Calculated properties

| crystal | space group | case | theory | remark | result |
|---|---|---|---|---|---|
| clean (0001) surface of ruthenium | - | RuO4 adsorbed on a full inhibitor layer of N,N-dimethylaniline (bound by PhNMe2 → C8H10N* + ½ H2; 1.9 per nm²), lateral cell area 1.57 nm², under 10 Pa of gas | transition-state theory on rev-vdW-DF2//r2SCAN+rVV10 | not checked against measurements; its electronic state is in doubt; with estimated vibrations | log₁₀ of the equilibrium fractional surface coverage of the undissociated molecule at 250 °C, reactions excluded 0.0 |
| Cu2Al3 | P-3m1 | Cu interstitial | PBEsol | the same calculation in r2SCAN missed its lab check on diffusion in compounds | migration barrier in the basal plane 1.17 eV; basal-plane diffusion activation energy Q, E_f + Em, stoichiometric composition at 300 °C 1.52 eV |
| clean RuAl(110) surface after uptake of 16.0 S atoms/nm² | - | reaction H2S(g) → S(surface) + H2(g), 1.00 nm² supercell | RPBE//r2SCAN+rVV10 | r2SCAN+rVV10 missed its lab check; a rebuilt layer, which a real surface needn't reach; r2SCAN+rVV10's magnetism here may be an artefact | average ΔE of reaction over the coverage range from zero to the present coverage -0.70 eV |
| wurtzite AlN alloyed with Be and Hf at 4.17% and 4.17% of the cation sites, respectively | - | relaxed lattice parameters and positions (zero stress), one Al44Be2Hf2N48 SQS, no configurational averaging | PBEsol | - | piezoelectrically stiffened longitudinal sound velocity along the c axis 9.86 km/s |
| AlH(acac) adsorbed on Mo(110) | - | acac: acetylacetonate | optB88-vdW//rev-vdW-DF2 | the same calculation in rev-vdW-DF2 missed its lab check; some starts fell apart, so it may be short-lived | formation energy ΔEf with respect to solid aluminum and gaseous CH4, H2O and H2 0.92 eV |
| unsupported 8-cation-layer (011) slab cleaved from ferroelectric o-HfO2 (Pca21) | - | Ps along c, 1 × (NH2⁻ on the + face, H⁺ on the − face) adsorbed per cell of area 37 Å² | r2SCAN+rVV10 | not checked against measurements | average metal–oxygen bond distance for O bonded to 2 cations at the negatively poled surface 2.05 Å; average net Bader charge of O with 2 cation neighbors at the P− surface -1.31 e; average metal–oxygen bond distance for O bonded to 3 cations at the negatively poled surface 2.11 Å; average net Bader charge of O with 3 cation neighbors at the P− surface -1.31 e; mean bond distance to the cations for 2-coordinate OH on the negatively polarised face 2.19 Å; mean Bader charge on OH bonded to 2 cations at the negative polar face -0.71 e |
| amorphous Si3N4 surface terminated with 4.3 NH2 and 4.3 NH per nm² | - | etch step (*N)3SiF + H2O(g) → (*N)2SiF(OH) + *NH (H2O breaking the Si-N back bond), Si site with initial bond lengths Si-F 1.61 Å and Si-N 1.74, 1.74, 1.75 Å, breaking the 1.74 Å bond, 1.16 nm² cell | HSE06-D3(BJ)//r2SCAN+rVV10 | its edge-sharing tetrahedra may be unusually reactive; one patch of a glass that a learned potential made; one site of one small amorphous model; the surface is metastable, as it has a lower form | computed band gap of the thin slab with adsorbed products, including surface states 4.71 eV |
| F2 adsorbed on bare Si(100), with buckled dimers (p(2×2)) | - | coverage 0.85 per nm², reacted: split into 2 × F (on Si), 1 F-F bond opened | HSE06-D3//r2SCAN+rVV10 | the same calculation in r2SCAN+rVV10 missed its lab check | reaction energy for chemisorption from the gas, with reaction at the surface (negative = exothermic) -9.51 eV |
| amorphous Al2O3 with 7.2×10¹⁴ OH/cm² | - | reaction Si(nPr)Cl3 → SiC3H7Cl2* + Cl* (Si(nPr)Cl3 = trichloro(propyl)silane), surface cell area 1.11 nm² | HSE06-D3(BJ)//r2SCAN+rVV10 | r2SCAN+rVV10 missed its lab check on barriers; includes a surface proton's move; one patch of a glass that a learned potential made; the slab has a lower form | barrier height measured from the adsorbed state 0.59 eV |
| α-cristobalite SiO2(101) terminated by 4.9 non-geminal single silanol groups per nm² | - | reaction Ga-O-H* + Hf(NMe2)4 → Ga-O-Hf(NMe2)3* + HNMe2 (next cycle's ligand exchange; following O-H* + GaMe3 → O-GaMe2* + CH4 and then O-GaMe2* + H2O → O-GaMe(OH)* + CH4 and then O-GaMe(OH)* + H2O → O-Ga(OH)2* + CH4; the grafted Ga is bonded to one O and one OH of the surface), 1.63 nm² supercell | rev-vdW-DF2//r2SCAN+rVV10 | not checked against measurements | reaction energy at the most stable site found, from separated reactants to separated products -1.60 eV |
| ZnInGaO4 | R3m | Ir at the In position, μi = μi(pure element) for every species | HSE06 | a hybrid suits this metal reservoir poorly; not checked against measurements | defect formation enthalpy with the Fermi energy at midgap 2.25 eV; defect charge state q (EF at midgap) 1 e; formation energy at the VBM for charge state +2 -0.10 eV; formation energy at the VBM for charge state +1 0.73 eV; formation energy at the VBM for charge state 0 2.66 eV |
| wurtzite AlN with Gd on 33.3% of the cation sites | - | (0001) film at +2% biaxial strain, one quasi-random Al32Gd16N48 cell | r2SCAN+rVV10 | this method missed its lab check | kt² 13.6 % |